Computed values

[PBEsol+D3(BJ)] MgZnSe₂ (No. 156), (0001)-plane biaxial strain: +1.6%: frequency of the lowest Γ-point optical mode (negative values denote imaginary frequencies) = 47.49 cm⁻¹
[r2SCAN] zinc-blende InAs (No. 216), [111] axis strained uniaxially by +1%: frequency of the lowest Γ-point optical mode (negative values denote imaginary frequencies) = 206.8 cm⁻¹
[GFN1-xTB (tight binding)] hexagonal-diamond Ge (No. 194): frequency of the lowest Γ-point optical mode (negative values denote imaginary frequencies) = 49.12 cm⁻¹
[LDA] GaBAsSb (No. 25): frequency of the lowest Γ-point optical mode (negative values denote imaginary frequencies) = 74.07 cm⁻¹
[SevenNet-l3i5 (machine-learned potential)] InAuSb₂ (No. 156) (remark: doubtful: it relaxed to a cell whose proportions differ from the given one's by over 8%): frequency of the lowest Γ-point optical mode (negative values denote imaginary frequencies) = 20.85 cm⁻¹
[PET-OMat-S (machine-learned potential)] Li₂VTe₂ (No. 115): frequency of the lowest Γ-point optical mode (negative values denote imaginary frequencies) = 63.78 cm⁻¹
[PBEsol] SrHfSb₂Te₂ (No. 99), -2.25% biaxial strain parallel to (100), zero out-of-plane strain: frequency of the lowest Γ-point optical mode (negative values denote imaginary frequencies) = 51.57 cm⁻¹
[MACE-MPA-0 (machine-learned potential)] InGaN₂ (No. 156), -1.5% strain along the [112̄0] axis, no transverse cell relaxation: frequency of the lowest Γ-point optical mode (negative values denote imaginary frequencies) = 99.27 cm⁻¹
[rVV10] alpha-As2Te3 (C2/m): frequency of the lowest Γ-point optical mode (negative values denote imaginary frequencies) = 38.27 cm⁻¹
[MACE-MPA-0 (machine-learned potential)] Mo₄AlSe₈ (No. 216): frequency of the lowest Γ-point optical mode (negative values denote imaginary frequencies) = 48.55 cm⁻¹
[SevenNet-l3i5 (machine-learned potential)] ScTaO₄ (No. 36): frequency of the lowest Γ-point optical mode (negative values denote imaginary frequencies) = 28.62 cm⁻¹
[PBE+D3(BJ)] β-InSe, (0001)-plane biaxial strain: -4.5%: frequency of the lowest Γ-point optical mode (negative values denote imaginary frequencies) = 20.01 cm⁻¹
[LDA] MoSTe (R3m), at 4 GPa: frequency of the lowest Γ-point optical mode (negative values denote imaginary frequencies) = 168.4 cm⁻¹
[r2SCAN] Na₅LiS₆ (No. 38): frequency of the lowest Γ-point optical mode (negative values denote imaginary frequencies) = -35.59 cm⁻¹
[BLYP] Ni₂PCl (No. 115): frequency of the lowest Γ-point optical mode (negative values denote imaginary frequencies) = 101.2 cm⁻¹
[MACE-MPA-0 (machine-learned potential)] Bi₂GaInSe₆ (No. 187): frequency of the lowest Γ-point optical mode (negative values denote imaginary frequencies) = -55.97 cm⁻¹
[LDA] CdHgS₂ (No. 156), (0001)-plane biaxial strain: +0.75%: frequency of the lowest Γ-point optical mode (negative values denote imaginary frequencies) = 30.14 cm⁻¹
[PET-MAD-S 1.6 (machine-learned potential)] Sn₆S₃SeTe₂ (No. 12): frequency of the lowest Γ-point optical mode (negative values denote imaginary frequencies) = -68.93 cm⁻¹
[PBE+D3(BJ)] Zn₂NBr (No. 156): frequency of the lowest Γ-point optical mode (negative values denote imaginary frequencies) = 66.39 cm⁻¹
[PET-OMat-S (machine-learned potential)] Cs₂AuScCl₆ (No. 164): frequency of the lowest Γ-point optical mode (negative values denote imaginary frequencies) = -60.09 cm⁻¹
[PBEsol] half-Heusler ScAuSn (No. 216), [001] axis strained uniaxially by +3%: frequency of the lowest Γ-point optical mode (negative values denote imaginary frequencies) = 155.3 cm⁻¹
[SevenNet-0+D3(BJ) (machine-learned potential)] HgMg₂S₂Se (No. 44): frequency of the lowest Γ-point optical mode (negative values denote imaginary frequencies) = 47.36 cm⁻¹
[r2SCAN] Cd₂SeTe (No. 156), (0001)-plane biaxial strain: +3%: frequency of the lowest Γ-point optical mode (negative values denote imaginary frequencies) = 32.62 cm⁻¹
[PBEsol] Si₅CGe₄ (No. 44): frequency of the lowest Γ-point optical mode (negative values denote imaginary frequencies) = 69.98 cm⁻¹